DFT results

According to DD-r2SCAN, the Si(N)–Va(N) pair in β-Si3N4 (N sites with 3 Si ligands, mean bond length 1.73 Å, and 3 Si ligands, mean bond length 1.74 Å, net spin moment 0 μB when the charge is +2 and 1 μB when it is +1, metastable geometry at charge +2) (remark: such values missed their lab check) has an emission width at 0 K (electron capture at charge +2) of 0.60 eV and an emission width at 0 K (hole capture at charge +1) of 0.56 eV.
At the hybrid DFT (HSE06) level, Nb on Hf's site next to a vacancy of O in monoclinic HfO2 (P21/c) (on the O site with 4 Hf neighbours at a mean 2.20 Å, net spin 2 μB at charge -1 and 1 μB at charge -2) (remark: the host also self-traps holes; such values missed their lab check) shows an emission width at 0 K (hole capture at charge -2) of 0.48 eV.
According to HISS, the Sn(Si)–Va(O) pair in alpha-quartz SiO2 (spin magnetic moments of 0 and 1 μB in charge states 0 and -1, respectively) (remark: such values missed their lab check) has an emission width at 0 K (hole capture at charge -1) of 0.60 eV.
According to HISS, Pd on Ga's site in wurtzite GaN (P63mc) (net spin 2 μB at charge -1 and 1 μB at charge -2) (remark: such values missed their lab check) has an emission width at 0 K (hole capture at charge -2) of 0.44 eV.